compound; space group; functional; remark; energy relative to the composition-weighted average of MgSO4 and CdSO4 in their Cmcm forms [meV atom⁻¹]
MgCdS2O8; No. 38; MACE-MPA-0 (machine-learned potential); doubtful: the cell and its end members may not have kept one structure; 22.57